Simulation summary

HP1-silicon(IV) sulfide (P21/c, monoclinic), sheared by +3.6% between the [010] and [100] axes by r²SCAN+rVV10 => directional harmonic mean hole mass ⟨1/m_h*⟩⁻¹ 1.614 m₀
monoclinic CdBiO2F (P21/m, monoclinic) by vdW-DF2 (remark: doubtful) => directional harmonic mean hole mass ⟨1/m_h*⟩⁻¹ 1.364 m₀
ZrS2 (P63mc), +1% biaxial strain in the (0001) plane by rev-vdW-DF2 => directional harmonic mean hole mass ⟨1/m_h*⟩⁻¹ 0.798 m₀, strain-induced change in total energy 2.015 meV atom⁻¹, average of the two in-plane principal stresses (tension taken as positive) 1.495 GPa
monoclinic ScAg3As2O8 (C2/m, monoclinic), (100)-plane biaxial strain: +2.4% by HSE (remark: doubtful) => directional harmonic mean hole mass ⟨1/m_h*⟩⁻¹ 2.469 m₀
Rb2AgCuTe2 (P-6m2), on the lattice of K2AgCuTe2 by PBEsol+D3(BJ)+SOC => directional harmonic mean hole mass ⟨1/m_h*⟩⁻¹ 0.100 m₀
tetragonal calcium aluminum bismuth oxide Ca2AlBiO6 (I4/m, tetragonal) by WC (remark: doubtful) => directional harmonic mean hole mass ⟨1/m_h*⟩⁻¹ 1.825 m₀
triclinic AgHg2AlSe2S2 (P1, triclinic) by GGA-PBEsol (remark: doubtful: the gap is so narrow that the bands may be inverted) => directional harmonic mean hole mass ⟨1/m_h*⟩⁻¹ 0.852 m₀
tetragonal Cs2NaSbClF5 (I4mm, tetragonal) by mBJ (remark: doubtful) => directional harmonic mean hole mass ⟨1/m_h*⟩⁻¹ 6.088 m₀
paraelectric LN by r²SCAN+SOC => directional harmonic mean hole mass ⟨1/m_h*⟩⁻¹ 1.796 m₀
SbSeI (P63mc) by r²SCAN+D3(BJ) => directional harmonic mean hole mass ⟨1/m_h*⟩⁻¹ 0.855 m₀, Voigt–Reuss–Hill shear modulus 11.92 GPa, VRH-averaged elastic modulus E 30.48 GPa, single-crystal elastic constant C11 56.59 GPa, single-crystal elastic constant C12 22.91 GPa
orthorhombic lead niobium oxide PbNb6O16 (Amm2, orthorhombic) by r²SCAN+rVV10 (remark: doubtful) => directional harmonic mean hole mass ⟨1/m_h*⟩⁻¹ 1.929 m₀
trigonal Al5InP2As4 (P3m1, trigonal) by SCAN => directional harmonic mean hole mass ⟨1/m_h*⟩⁻¹ 0.300 m₀